Task: estimate the PET-MAD-S 1.6 (machine-learned potential) result for Ca2CuInS4 (No. 121).
Answer: B_0 52 GPa

Q: What does HSE06+D3(BJ) give for BrF5 (No. 36) (1.5 GPa)?
A: The lowest q = 0 optical phonon frequency ν_opt (minus sign if imaginary) is -36.86 1/cm.

Task: estimate the DFT (r2SCAN) result for Cs3VO4 (No. 44) (lattice fixed to that of Tl3VO4).
Answer: mean nearest-neighbour distance 2.083 angstrom and mean first-shell distance ⟨R⟩ for the Cs site 2.827 angstrom

Task: estimate the DFT-PBEsol result for AgBC4N4 (P-43m).
Answer: volume 18 Å3/atom

Task: estimate the DFT (r2SCAN) result for Rb2CdFCl3 (No. 71).
Answer: volume 28 Å3/atom

Task: estimate the PET-MAD-S 1.6 (machine-learned potential) result for MgZr2Ti (No. 123).
Answer: formation energy per atom 0.0 eV/atom

Task: estimate the r²SCAN+D3(BJ) result for ordered MgGe0.5Si0.5 (No. 38).
Answer: density of states N(E) averaged over approximately E_F ± 0.2 eV 0.311 states/eV per atom, ħω_p (directional average) 5.614 eV and orientation-averaged ρλ product 14.20 10⁻¹⁶ Ω m²

Q: What does r²SCAN+rVV10 give for SrPbMg2O2S2 (No. 156)?
A: The electron band mass is 0.40 m_0.